DFT results

formula & symmetry & case & functional & lattice constant a [Å] & mean distance from the doped site to its 24 nearest neighbours [Å] & change in volume per atom [%] \\
\hline
BaB$_{6}$ & #221 & calcium atom occupying a barium lattice site, 1 in every 8 substituted & r2SCAN meta-GGA & 4.252 & 3.115 & -1.061 \\